DFT results

transition-state theory on r2SCAN+rVV10 predicts that the reaction SiH2I2 → SiH2I* + I* at a full inhibitor layer of butanethiol (bound by BuSH → C4H9S* + ½ H2; 6.1 per nm²), less one molecule per cell, on clean Cu(111) surface (supercell area 1.48 nm², p_gas = 10 Pa) (remark: not checked against measurements; with estimated vibrations) has a log10(forward TOF / s⁻¹) at 400 °C, without the back reaction of 4.0.